{"formula": "(11-20)-oriented MgCdSSe surface", "sg": "P3m1", "case": "4.2 Å film", "xc": "r²SCAN", "conduction band minimum below the vacuum level [eV]": 3.3}
{"formula": "boron nitride", "case": "ultrathin sheet", "xc": "RPBE", "E_vac − E_VBM [eV]": 5.7}
{"formula": "LiCuInGaO4", "sg": "P3m1", "xc": "MACE-MPA-0 (machine-learned potential)", "formation enthalpy [eV per atom]": -1.6}
{"formula": "(0 0 1)-oriented GaAlS3 surface", "sg": "C2/m", "case": "6.9 Å film", "xc": "HSE06@PBE", "conduction band minimum below the vacuum level [eV]": 4.5}
{"formula": "(0 1 0)-oriented ZrTiSi4 surface", "sg": "Amm2", "case": "5.4 Å film", "xc": "SevenNet-0 (machine-learned potential)", "γ_surf [J/m^2]": 1.7}
{"formula": "HfTaPtSe6", "case": "ultrathin sheet", "xc": "LDA", "WF [eV]": 4.8}
{"formula": "(0 1 0)-oriented IrAl3 surface", "sg": "C2/m", "case": "8.7 Å film", "xc": "PBEsol", "density of states within about 0.2 eV of the Fermi energy [states/eV per atom]": 0.453}
{"formula": "Mo5As4", "sg": "I4/m", "case": "(110) surface, 6.8 Å film", "xc": "PBEsol", "average nearest-neighbor distance [angstrom]": 2.536, "geometric slab thickness excluding atomic radii [angstrom]": 4.757, "minimum nearest-neighbour distance [angstrom]": 2.500}
{"formula": "CdZnCl2Br2", "sg": "Cm", "case": "ultrathin sheet, 1 layer", "xc": "PBE+rVV10L", "theoretical E_g [eV]": 3.5}
{"formula": "MoSeTe", "sg": "P63mc", "case": "sheet, 1 layer", "xc": "PBE0", "theoretical minimum direct band gap [eV]": 2.392}
{"formula": "(10-10)-oriented hafnium nitride surface", "sg": "P63/mmc", "case": "10.9 Å film", "xc": "PBEsol", "γ_surf [J/m^2]": 2.6}
{"formula": "SnPtSe4", "sg": "Imma", "case": "indium-for-platinum substitution, 1 in 4", "xc": "r²SCAN", "a-axis length [angstrom]": 7.476, "lattice parameter b [angstrom]": 7.757, "length of lattice vector c [angstrom]": 10.76, "avg. dopant–NN distance (6 neighbors) [angstrom]": 2.761, "change in average atomic volume [%]": 1.487}
{"formula": "(10-10)-oriented ε-tantalum nitride surface", "sg": "P-62m", "case": "16.6 Å film", "xc": "PBE", "density of states within about 0.2 eV of the Fermi energy [states/eV per atom]": 0.245}
{"formula": "InGaAl2O6", "sg": "R3", "case": "magnesium-for-aluminum substitution (site 2 of 2), 1 in 8", "xc": "PBE", "a-axis length [angstrom]": 5.105, "length of lattice vector c [angstrom]": 13.61, "avg. dopant–NN distance (6 neighbors) [angstrom]": 2.085, "change in average atomic volume [%]": 1.133}
{"formula": "FeB-type titanium monosilicide", "xc": "PBE", "cell volume per atom [Å³/atom]": 15}
{"formula": "Sc2Ti2O7", "sg": "C2/m", "case": "magnesium-for-scandium substitution, 16.7% Mg", "xc": "r2SCAN0", "theoretical largest E_g near the Fermi energy [eV]": 4.853, "theoretical electronic gap between occupied and empty levels [eV]": 0.000, "total magnetization of the cell [μB]": 1, "maximum spin magnetic moment on a single atom [μB]": 0.190}